At the PBE+D3(BJ) level, a sheet of SnPtS4 [C2/m] (1 layer) shows a mean distance to the nearest neighbour of 2.445 Å, a height between the outermost atoms of 3.021 Å, a lattice constant a of 3.603 Å and a lattice constant b of 12.40 Å.
According to GGA-PBEsol, the (110) surface of Li2AgCd [F-43m] (4.6 Å film) has a mean distance to the nearest neighbour of 2.781 Å, a distance between the film's outermost nuclei of 3.213 Å and a shortest distance between two atoms of 2.751 Å.
At the GGA-PBEsol level, a (11-20)-oriented surface of Co2 Cu1 Ta1 [P3m1, No. 156] (8.0 Å film) shows a mean distance to the nearest neighbour of 2.379 Å, a distance between the film's outermost nuclei of 6.633 Å and a shortest distance between two atoms of 2.246 Å.
According to GGA-PBEsol, a (11-20)-oriented surface of Ge1 S1 [R3m, No. 160] (3.8 Å film) has a mean distance to the nearest neighbour of 2.443 Å, a distance between the film's outermost nuclei of 1.858 Å and a shortest distance between two atoms of 2.443 Å.
According to GGA-PBE, a (11-20)-oriented surface of Ca1 Sb2 Zr1 [R-3m, No. 166] (4.2 Å film) has a mean distance to the nearest neighbour of 2.898 Å, a distance between the film's outermost nuclei of 2.630 Å and a shortest distance between two atoms of 2.818 Å.
According to PBE+D3(BJ), a sheet of MnCo2O6 [C2/m] (2 layers) has a mean distance to the nearest neighbour of 1.883 Å, a height between the outermost atoms of 6.463 Å and a mean spacing of the layers of 4.521 Å.
According to GGA-PBEsol, a (11-20)-oriented surface of Au2 In3 Sn1 [R3m, No. 160] (4.6 Å film) has a mean distance to the nearest neighbour of 2.815 Å, a distance between the film's outermost nuclei of 2.603 Å and a shortest distance between two atoms of 2.801 Å.
At the GGA-PBE level, a (100)-oriented surface of Al1 La1 O3 [I4/mcm, No. 140] (10.8 Å film) shows a mean distance to the nearest neighbour of 1.986 Å, a distance between the film's outermost nuclei of 10.10 Å and a shortest distance between two atoms of 1.823 Å.
At the GGA-PBEsol level, a (11-20)-oriented surface of Al7 Mg1 [R-3m, No. 166] (4.3 Å film) shows a mean distance to the nearest neighbour of 2.816 Å, a distance between the film's outermost nuclei of 3.270 Å and a shortest distance between two atoms of 2.770 Å.
At the GGA-PBEsol level, a (001)-oriented surface of Ni1 Pd1 Si2 [P2_1/m, No. 11] (5.8 Å film) shows a mean distance to the nearest neighbour of 2.303 Å, a distance between the film's outermost nuclei of 4.660 Å and a shortest distance between two atoms of 2.262 Å.
At the GGA-PBE level, a (010)-oriented surface of ordered Hf0.5Zr0.5O2 [Cmmm, No. 65] (6.9 Å film) shows a mean distance to the nearest neighbour of 2.005 Å, a distance between the film's outermost nuclei of 6.366 Å and a shortest distance between two atoms of 1.933 Å.
According to GGA-PBEsol, the (100) surface of NbNiAl2 [I-4m2] (5.7 Å film) has a mean distance to the nearest neighbour of 2.587 Å, a distance between the film's outermost nuclei of 3.962 Å and a shortest distance between two atoms of 2.540 Å.
According to GGA-PBE, a (100)-oriented surface of ordered PtGe0.5Si0.5 [Pmma, No. 51] (7.5 Å film) has a mean distance to the nearest neighbour of 2.473 Å, a distance between the film's outermost nuclei of 5.283 Å and a shortest distance between two atoms of 2.466 Å.
According to GGA-PBEsol, a (11-20)-oriented surface of C2 Ta1 Ti1 [R-3m, No. 166] (4.6 Å film) has a mean distance to the nearest neighbour of 2.128 Å, a distance between the film's outermost nuclei of 3.116 Å and a shortest distance between two atoms of 2.074 Å.
At the GGA-PBE level, a (100)-oriented surface of orthorhombic NiGe (10.8 Å film) shows a mean distance to the nearest neighbour of 2.374 Å, a distance between the film's outermost nuclei of 10.05 Å and a shortest distance between two atoms of 2.336 Å.
According to GGA-PBEsol, the (11-20) surface of CuPt-ordered InGaAs2 [R3m] (6.2 Å film) has a mean distance to the nearest neighbour of 2.493 Å, a distance between the film's outermost nuclei of 4.817 Å and a shortest distance between two atoms of 2.430 Å.
According to GGA-PBEsol, a slab model of the (10-10) surface of C1 V2 (about 10 Å thick, with Nb for the outermost V) has a mean distance to the nearest neighbour of 2.010 Å, a height between the outermost atoms of 8.953 Å and a distance from a replaced site to the nearest atom of the rest of the film of 2.062 Å.
According to DFT-LDA, a (001)-oriented surface of F1 Rb1 [Fm-3m, No. 225] (16.4 Å film) has a mean distance to the nearest neighbour of 2.712 Å, a distance between the film's outermost nuclei of 13.69 Å and a shortest distance between two atoms of 2.691 Å.
At the GGA-PBEsol level, the (11-20) surface of Ga3AlSb4 [P3m1] (10.8 Å film) shows a mean distance to the nearest neighbour of 2.632 Å, a distance between the film's outermost nuclei of 9.168 Å and a shortest distance between two atoms of 2.603 Å.
At the GGA-PBEsol level, a (010)-oriented surface of Ge1 Si5 W3 [Cm, No. 8] (4.6 Å film) shows a mean distance to the nearest neighbour of 2.510 Å, a distance between the film's outermost nuclei of 3.796 Å and a shortest distance between two atoms of 2.472 Å.
At the GGA-PBE level, a (110)-oriented surface of Mn1 Pt1 Sb1 [F-43m, No. 216] (6.6 Å film) shows a mean distance to the nearest neighbour of 2.639 Å, a distance between the film's outermost nuclei of 4.785 Å and a shortest distance between two atoms of 2.552 Å.
According to GGA-PBE, the (100) surface of Li3AgCl3Br [I4mm] (10.3 Å film) has a mean distance to the nearest neighbour of 2.465 Å, a distance between the film's outermost nuclei of 8.069 Å and a shortest distance between two atoms of 2.333 Å.
At the PBE+D3(BJ) level, a nanosheet of Hf1 Se4 Sn1 [C2/m, No. 12] (2 layers) shows a mean distance to the nearest neighbour of 2.686 Å, a height between the outermost atoms of 9.371 Å and a mean spacing of the layers of 6.166 Å.
According to GGA-PBEsol, the (11-20) surface of NiPt [R-3m] (5.4 Å film) has a mean distance to the nearest neighbour of 2.493 Å, a distance between the film's outermost nuclei of 3.952 Å and a shortest distance between two atoms of 2.461 Å.